Calculations on polar orthorhombic (Pca21) ZrO2 with Gd on 6.25% of the cation sites and compensating vacancies on 1.56% of the O sites ((111) thin film, in-plane biaxial strain +2%, one Zr30Gd2O63 quasirandom supercell, homogeneous ferroelectric switching with the path passing through the tetragonal polymorph) with HSE06 on r2SCAN+rVV10 geometries (remark: the tetragonal structure is distorted; 4f levels left out) yield a calculated VBM–CBM gap (at the transition state) of 5.2 eV.

With r2SCAN+rVV10, we obtain for polar orthorhombic (Pca21) ZrO2 with Ga on 6.25% of the cation sites and compensating vacancies on 1.56% of the O sites (fully relaxed Zr30Ga2O63 supercell, one special quasi-random structure) (remark: not checked against measurements) a calculated VBM–CBM gap (counting any defect levels) of 4.0 eV.

Calculations on layered hexagonal (held flat) GaN with Mg on 8.33% of the cation sites and Zr on 8.33% of the cation sites (stress-free, one quasi-random Ga40Mg4Zr4N48 cell) with LDA (remark: the same calculation in HSE06 missed its lab check) yield a calculated VBM–CBM gap (counting any defect levels) of 1.5 eV.

With HSE06 on r2SCAN+rVV10 geometries, we obtain for Hf0.5Zr0.5O2 (Pca2₁) doped with Ti at 6.25% of the cation sublattice ((111) film under -3% biaxial strain, one quasirandom Hf15Zr15Ti2O64 supercell, lowest of the unconstrained polarization-reversal paths found, 32 f.u. reversed) a calculated VBM–CBM gap (at the transition state) of 4.8 eV.

Calculations on t-phase HfO2 (P42/nmc) with 9.38% Mg (cation-site basis) and 4.69% compensating O vacancies (O-site basis) (fully relaxed Hf29Mg3O61 supercell, one special quasi-random structure) with HSE06 on r2SCAN+rVV10 geometries (remark: not checked against measurements; the tetragonal cell is distorted, and is tetragonal only on average; nearer to cubic than to tetragonal) yield a calculated VBM–CBM gap (counting any defect levels) of 6.0 eV.

Calculations on the perovskite polymorph of SrGeO3 (relaxed to zero stress, I4/mcm symmetry) with LDA (remark: this method missed its lab check; its symmetry isn't settled) yield a calculated VBM–CBM gap of 0.9 eV.

With DD-PBE0 on r2SCAN+rVV10 geometries, we obtain for perovskite-type BaTiO3 co-doped on the Ti sublattice with 1 Mg and 2 Ta per 8 formula units (lowest-energy config. found, stress = 0, SG Cm) (remark: not checked against measurements) a calculated VBM–CBM gap of 3.8 eV.

Calculations on Ca/Ta co-substituted rutile TiO2 (1 Ca and 2 Ta per 8 f.u., each replacing one Ti) (lowest-energy config. found, stress = 0, SG Cm) with DD-PBE0 on r2SCAN+rVV10 geometries (remark: not checked against measurements) yield a calculated VBM–CBM gap of 3.5 eV.

With HSE06 on r2SCAN+rVV10 geometries, we obtain for polar orthorhombic (Pca21) HfO2 with Al on 6.25% of the cation sites and Ta on 6.25% of the cation sites ((001) film at 0% biaxial strain, one quasi-random Hf28Al2Ta2O64 cell) (remark: not checked against measurements) a calculated VBM–CBM gap (counting any defect levels) of 5.4 eV.

With PBEsol, we obtain for V,N-codoped monoclinic HfO2 (P21/c) with V on 3.12% of cation sites and N on 1.56% of anion sites (fully relaxed Hf31VO63N supercell, one special quasi-random structure) (remark: not checked against measurements) a calculated VBM–CBM gap (counting any defect levels) of 2.2 eV.

Calculations on (Zn, Nb)-codoped w-GaN with Zn on 25% and Nb on 12.5% of cation sites (σ = 0, Ga30Zn12Nb6N48 SQS (one configuration), homogeneous P reversal, wurtzite → h-BN-like → inverted wurtzite) with HSE06 on r2SCAN+rVV10 geometries yield a calculated VBM–CBM gap (at the transition state) of 2.0 eV.

With HSE06 on r2SCAN+rVV10 geometries, we obtain for polar orthorhombic (Pca21) ZrO2 with Ca on 3.12% of the cation sites and compensating vacancies on 1.56% of the O sites (Zr31CaO63 SQS supercell, one configuration, matched to the polar phase's (111) plane at -2% biaxial strain, own lowest-energy orientation) (remark: not checked against measurements) a calculated VBM–CBM gap (counting any defect levels) of 5.1 eV.